Computed values

## non-crystalline HfO$_{2}$ with 6.7 surface OH groups per square nanometer, tetrakis(dimethylamido)hafnium adsorbed on a full inhibitor layer of benzotriazole (bound by benzotriazole + OH* → C6H4N3* + H2O; 4.2 per nm²), less one molecule per cell,, cell footprint 1.19 nm²
r2SCAN+rVV10 results
remark: not checked against measurements; one patch of a glass that a learned potential made
molecular adsorption energy (negative if bound): -0.79 eV

## bare TiN(100) surface, Mo(CO)6 adsorbed on a full inhibitor layer of benzaldehyde (bound by benzaldehyde → benzaldehyde*; 2.2 per nm²), cell footprint 1.78 nm²
optB88-vdW//r2SCAN+rVV10 results
remark: not checked against measurements; its electronic state is in doubt
molecular adsorption energy (negative if bound): -0.86 eV

## clean (110) surface of tungsten, HfCl4 adsorbed on a full inhibitor layer of FC6H4NH2 (bound by FC6H4NH2 → C6H5NF* + ½ H2; 2.7 per nm²), cell footprint 1.48 nm²
optB88-vdW//r2SCAN+rVV10 results
remark: not checked against measurements
molecular adsorption energy (negative if bound): -0.58 eV

## clean (111) surface of copper, SiH3(NSi2H6) adsorbed on a full inhibitor layer of butanethiol (bound by BuSH → C4H9S* + ½ H2; 6.1 per nm²), less one molecule per cell,, cell footprint 1.48 nm²
optB88-vdW//r2SCAN+rVV10 results
remark: not checked against measurements
molecular adsorption energy (negative if bound): -0.65 eV

## clean (10$\bar{1}$0) surface of ruthenium, tetrakis(dimethylamido)hafnium adsorbed on a full inhibitor layer of aniline (bound by aniline → C6H6N* + ½ H2; 3.3 per nm²), cell footprint 0.92 nm²
rev-vdW-DF2//r2SCAN+rVV10 results
remark: not checked against measurements; crowded by its periodic images; its electronic state is in doubt; r2SCAN+rVV10's magnetism here may be an artefact
molecular adsorption energy (negative if bound): -0.87 eV